DFT results

harmonic transition-state theory on RPBE//rev-vdW-DF2 gives MoF6* + B* → MoF5* + BF* on Mo(110) predosed to 23.2 B per nm² (supercell area of 1.12 nm²) (remark: a ligand has nearly left the adsorbed molecule; only an estimate, as no saddle converged) a log10 of the reverse reaction rate per site in s⁻¹ at unit coverages and 300 °C of 2.0.
harmonic transition-state theory on RPBE//rev-vdW-DF2 predicts that the loss of one I atom from adsorbed SiH3I to the Cu(111) surface, leaving SiH3* and I* has a log10 of the reverse reaction rate per site in s⁻¹ at unit coverages and 300 °C of 2.9 and a log10 of the fraction of gas-phase collisions with the surface that lead to reaction at 300 °C of -7.6.
harmonic transition-state theory on rev-vdW-DF2 predicts that the elementary step NH3(ads) + F(ads) → NH2(ads) + HF(ads) on the Al-terminated (100) surface of RuAl (remark: this method missed its lab check on barriers) has a log10 of the reverse reaction rate per site in s⁻¹ at unit coverages and 300 °C of 10.5.
harmonic transition-state theory on r²SCAN+rVV10//rev-vdW-DF2 predicts that Al(Me-amd)I2* → Al(Me-amd)I* + I* on the Al/Sc-terminated Al3Sc(111) surface (Me-amd: N,N'-dimethylacetamidinate) (remark: the same calculation in rev-vdW-DF2 missed its lab check on barriers) has a log10 of the reverse reaction rate per site in s⁻¹ at unit coverages and 300 °C of 8.1 and a log10 of the fraction of gas-phase collisions with the surface that lead to reaction at 300 °C of 0.0.
harmonic transition-state theory on rev-vdW-DF2 gives the reaction Mo(NH2)(CO)2* → Mo(NH)(CO)2* + H* on Mo/N-terminated β-Mo2N(001) (remark: this method missed its lab check on barriers) a log10 of the reverse reaction rate per site in s⁻¹ at unit coverages and 300 °C of 0.8.
harmonic transition-state theory on optB88-vdW//rev-vdW-DF2 gives the reaction Cu(acac)2* → Cu(CH3C(O)CHC(CH2)O)(acac)* + H* on Al-terminated θ-CuAl2(001) (acac: acetylacetonate) (remark: the same calculation in rev-vdW-DF2 missed its lab check on barriers; the surface itself rearranges; a bond is so stretched that an adsorbate may be little more than its pieces; it probably has a faster way to split) a log10 of the reverse reaction rate per site in s⁻¹ at unit coverages and 300 °C of -0.7.
harmonic transition-state theory on rev-vdW-DF2 gives dissociation of adsorbed TaCl4 into TaCl3* and Cl* on Al-terminated Al3Ta(110) (remark: this method missed its lab check on barriers) a log10 of the reverse reaction rate per site in s⁻¹ at unit coverages and 300 °C of 8.5.
harmonic transition-state theory on rev-vdW-DF2 gives the reaction of TiBr4* with H* to form TiBr3* and HBr* on Si-terminated C49-TiSi2(021) (cell with a < c < b) (remark: this method missed its lab check on barriers; the surface itself rearranges; probably too high; only an estimate, as no saddle converged) a log10 of the reverse reaction rate per site in s⁻¹ at unit coverages and 300 °C of 10.1.
harmonic transition-state theory on optB88-vdW//rev-vdW-DF2 gives the SiHI3* → SiI3* + H* step on the Si-terminated IrSi(011) slab (axes b < a < c) (remark: the same calculation in rev-vdW-DF2 missed its lab check on barriers; the path may rise further; it probably has a faster way to split; only an estimate, as no saddle converged; a reactant or product has no intact minimum; further bonds break past the saddle) a log10 of the reverse reaction rate per site in s⁻¹ at unit coverages and 300 °C of 0.4.
harmonic transition-state theory on r²SCAN+rVV10//rev-vdW-DF2 gives the loss of one F atom from adsorbed Al(CH3)2F to the Ru(0001) surface, leaving Al(CH3)2* and F* (remark: the same calculation in rev-vdW-DF2 missed its lab check on barriers; only an estimate, as no saddle converged; a reactant or product has no intact minimum) a log10 of the reverse reaction rate per site in s⁻¹ at unit coverages and 300 °C of 12.0.
harmonic transition-state theory on optB88-vdW//rev-vdW-DF2 gives the reaction O2* → 2 O* on N-terminated ε-TaN(10-11) (remark: the same calculation in rev-vdW-DF2 missed its lab check on barriers; probably too high; it probably has a faster way to split; no saddle, as the path falls straight to the products; a reactant or product has no intact minimum) a log10 of the reverse reaction rate per site in s⁻¹ at unit coverages and 300 °C of -26.1.
harmonic transition-state theory on optB88-vdW//rev-vdW-DF2 predicts that the dissociation of adsorbed CH3CHO into adsorbed CH3CO and H on the Al/Co-terminated CoAl(110) surface (remark: the same calculation in rev-vdW-DF2 missed its lab check on barriers) has a log10 of the reverse reaction rate per site in s⁻¹ at unit coverages and 300 °C of 6.7 and a log10 of the fraction of gas-phase collisions with the surface that lead to reaction at 300 °C of 0.0.
harmonic transition-state theory on optB88-vdW//rev-vdW-DF2 gives the surface reaction N(CH3)2* + N2H4* ⟶ HN(CH3)2* + NH2NH* on the N/Ti-terminated TiN(100) slab (remark: the same calculation in rev-vdW-DF2 missed its lab check on barriers; a lower minimum than the products' lies just after the saddle) a log10 of the reverse reaction rate per site in s⁻¹ at unit coverages and 300 °C of 11.0.
harmonic transition-state theory on r²SCAN+rVV10//rev-vdW-DF2 predicts that the reaction Al(acac)(CH3)2* → Al(acac)(CH3)* + CH3* on Al/Ir-terminated IrAl(110) (acac: acetylacetonate) (remark: the same calculation in rev-vdW-DF2 missed its lab check on barriers) has a log10 of the reverse reaction rate per site in s⁻¹ at unit coverages and 300 °C of 5.8 and a log10 of the fraction of gas-phase collisions with the surface that lead to reaction at 300 °C of 0.0.
harmonic transition-state theory on rev-vdW-DF2 gives the reaction Ir(CO)4* → Ir(CO)3* + CO* on Ir(111) (remark: this method missed its lab check on barriers) a log10 of the reverse reaction rate per site in s⁻¹ at unit coverages and 300 °C of 5.5.
harmonic transition-state theory on rev-vdW-DF2 gives H loss from adsorbed CH4 to give CH3* and H* on Al/Ni-terminated NiAl(110) with 12.8 atoms/nm² of predeposited Al (supercell area of 0.94 nm²) (remark: this method missed its lab check on clean surfaces' barriers; the surface itself rearranges) a log10 of the reverse reaction rate per site in s⁻¹ at unit coverages and 300 °C of 0.9.
harmonic transition-state theory on RPBE//rev-vdW-DF2 gives the reaction Ti(N(CH3)2)4* → Ti(CH3NCH2)(N(CH3)2)3* + H* on Si-terminated TiSi(210) (axes b < c < a) a log10 of the reverse reaction rate per site in s⁻¹ at unit coverages and 300 °C of 13.1 and a log10 of the fraction of gas-phase collisions with the surface that lead to reaction at 300 °C of -22.0.
harmonic transition-state theory on r²SCAN+rVV10//rev-vdW-DF2 predicts that the loss of one H atom from adsorbed AlHBr2 to the W(110) surface, leaving AlBr2* and H* (remark: the same calculation in rev-vdW-DF2 missed its lab check on barriers; a bond is so stretched that an adsorbate may be little more than its pieces) has a log10 of the reverse reaction rate per site in s⁻¹ at unit coverages and 300 °C of 7.3.
harmonic transition-state theory on r²SCAN+rVV10//rev-vdW-DF2 gives the reaction MoO2Br2* + Si* → MoO2Br* + SiBr* on Si-terminated tetragonal MoSi2(112) precovered with 12.1 O per nm² (supercell area of 1.24 nm²) (remark: the same calculation in rev-vdW-DF2 missed its lab check on clean surfaces' barriers; the surface itself rearranges; the layer has a lower arrangement that the search missed; the barrier may be too high, as the path starts above the reactants' lowest state; the saddle has no imaginary mode on a rigid slab; the layer rearranges into a higher form than its reference, and a lower one may exist; may include a further rebuilding of the surface) a log10 of the reverse reaction rate per site in s⁻¹ at unit coverages and 300 °C of -10.0.
harmonic transition-state theory on RPBE//rev-vdW-DF2 gives CHC(a) → CH(a) + C(a), CoSi(100), Co/Si termination (remark: the surface itself rearranges) a log10 of the reverse reaction rate per site in s⁻¹ at unit coverages and 300 °C of 6.9.
harmonic transition-state theory on RPBE//rev-vdW-DF2 gives the reaction SiC* → C* + Si* on Si-terminated CoSi2(111) (remark: the surface itself rearranges) a log10 of the reverse reaction rate per site in s⁻¹ at unit coverages and 300 °C of 6.9.
harmonic transition-state theory on optB88-vdW//rev-vdW-DF2 predicts that hydrogen transfer from CHCHC* to the Sc/Si-terminated ScSi(010) surface (c < a < b axis convention) to give CHCC* and H* (remark: the same calculation in rev-vdW-DF2 missed its lab check on barriers; the program warned about an electronic state) has a log10 of the reverse reaction rate per site in s⁻¹ at unit coverages and 300 °C of 1.8.
harmonic transition-state theory on rev-vdW-DF2 gives the reaction AlH2(Me-amd)* → AlH(Me-amd)* + H* on Rh(111) (Me-amd: N,N'-dimethylacetamidinate) (remark: this method missed its lab check on barriers; the path may not begin at the reactant's pose; no saddle was found on the path) a log10 of the reverse reaction rate per site in s⁻¹ at unit coverages and 300 °C of 12.6 and a log10 of the fraction of gas-phase collisions with the surface that lead to reaction at 300 °C of 0.0.
harmonic transition-state theory on rev-vdW-DF2 gives the reaction Al(C2H5)3* + TiBr4* → Al(C2H5)3Br* + TiBr3* on the Al-terminated Al3Ti(110) surface (remark: this method missed its lab check on barriers; the program warned about an electronic state; the saddle is only one stage's, and another may be higher; DFT didn't follow the whole path; a reactant or product has no intact minimum) a log10 of the reverse reaction rate per site in s⁻¹ at unit coverages and 300 °C of 10.5.
harmonic transition-state theory on RPBE//rev-vdW-DF2 gives the reaction C2* → 2 C* on Si-terminated HfSi(210) (axes b < c < a) (remark: the surface itself rearranges; the saddle has no imaginary mode on a rigid slab; a lower minimum than the products' lies just after the saddle) a log10 of the reverse reaction rate per site in s⁻¹ at unit coverages and 300 °C of 12.1.
harmonic transition-state theory on RPBE//rev-vdW-DF2 gives splitting of BH2OC(CH3)(CHC(CH3)(O))* on Co(0001) into co-product adsorbates acetylacetonate (acac*) and BH2* (acac: acetylacetonate) a log10 of the reverse reaction rate per site in s⁻¹ at unit coverages and 300 °C of 7.4 and a log10 of the fraction of gas-phase collisions with the surface that lead to reaction at 300 °C of -17.8.
harmonic transition-state theory on rev-vdW-DF2 gives the elementary step NH3(ads) + Cl(ads) → NH2(ads) + HCl(ads) on the Si-terminated (111) surface of NiSi2 (remark: this method missed its lab check on barriers) a log10 of the reverse reaction rate per site in s⁻¹ at unit coverages and 300 °C of 13.1.
harmonic transition-state theory on r²SCAN+rVV10//rev-vdW-DF2 predicts that the reaction HfHCl* → HfCl* + H* on Hf/N-terminated HfN(100) (remark: the same calculation in rev-vdW-DF2 missed its lab check on barriers; the program warned about an electronic state) has a log10 of the reverse reaction rate per site in s⁻¹ at unit coverages and 300 °C of 8.9.
harmonic transition-state theory on RPBE//rev-vdW-DF2 predicts that scission of CH3CH2CH3* into CH3CH2CH2* and H* on the (100) face of the δ phase of Ni2Si terminated by Ni (axes b < a < c) has a log10 of the reverse reaction rate per site in s⁻¹ at unit coverages and 300 °C of 9.4 and a log10 of the fraction of gas-phase collisions with the surface that lead to reaction at 300 °C of -11.9.
harmonic transition-state theory on rev-vdW-DF2 gives the reaction SiClI2* → SiClI* + I* on Ni/Si-terminated NiSi(111) (remark: this method missed its lab check on barriers; the surface itself rearranges; a bond is so stretched that an adsorbate may be little more than its pieces) a log10 of the reverse reaction rate per site in s⁻¹ at unit coverages and 300 °C of 5.7.
harmonic transition-state theory on rev-vdW-DF2 predicts that NH2* + O* → NH* + OH* on γ-TiAl(110) (Al termination) (remark: this method missed its lab check on barriers; the saddle has no imaginary mode on a rigid slab) has a log10 of the reverse reaction rate per site in s⁻¹ at unit coverages and 300 °C of 10.1.